| formula | space group | case | method | remark | result |
|---|---|---|---|---|---|
| C4 Hf1 Mo1 Zr2 | P1̄ | N on the C site (next to 2 Hf, 1 Mo and 3 Zr), 1 in 16 | r2SCAN+SOC | - | D(E) averaged from about 0.4 eV below to about 0.4 eV above EF 0.315 states/eV per atom |
| Au1 Ba1 Bi2 Pt1 | P2₁/m | - | r²SCAN | - | cell volume per atom 27.6 Å³/atom |
| In1 N2 Sc1 | P1 | Hf on the Sc site (site 3 of 3), 1 in 6 | HSE | - | computed maximum bandgap in the neighbourhood of the Fermi energy 2.436 eV; computed occupied-unoccupied gap 0.000 eV |
| K1 La1 S1 Se1 | R3m | (112̄0) face, 6.5 Å film | HSE | - | ionization energy 4.65 eV |
| Y3InS | Cmcm | (100) surface, 7.8 Å film | GGA-PBEsol | - | surface energy 1.23 J/m^2 |
| Cd1 Ga2 Hf1 O6 | P3̄m1 | (112̄0) face, 6.8 Å film | r²SCAN | - | E_vac − E_CBM 3.59 eV |
| Mo1 W4 | I4/m | (100) face, 10.6 Å film | HSE | - | computed bandgap 0.00 eV |
| N1 Ti3 Zn3 | Fd3̄m | Hf on the Ti site, 1 in 12 | HSE | - | D(E) averaged from about 0.4 eV below to about 0.4 eV above EF 0.505 states/eV per atom |
| Cd7ZnSeTe7 | Cm | Sb substituting for Te (site 3 of 7), 1 in 21 | HSE | doubtful | computed maximum bandgap in the neighbourhood of the Fermi energy 0.903 eV; total spin magnetic moment of the cell 0.000 μB; maximum local spin moment 0.000 μB |
| Si4 Ta3 Zr2 | P2₁/c | (010) face, 13.6 Å film | r²SCAN | - | WF 3.61 eV |
| Fe1 Mn5 | - | (010)-oriented film, about 11 Å thick | LDA | doubtful | magnetic moment 0.33 μB per atom |
| Cr2 W3 | P4/mmm | (101) face, 11.9 Å film | r²SCAN | - | surface energy 3.53 J/m^2 |